Calculated properties

Compound; Space group; System; Method; Result
zincblende GaN; -; ε_biax = +1% in the (110) plane; PBEsol; "energy difference ΔE with respect to the unstrained lattice 2.429 meV per atom; average in-plane stress (tensile positive) 3.975 GPa"
SrCdBiF; P4/nmm; -1% uniaxial strain along [110]; PET-OMat-S (machine-learned potential); "energy difference ΔE with respect to the unstrained lattice 0.257 meV per atom; stress along the uniaxial loading direction (positive for tension) -0.325 GPa"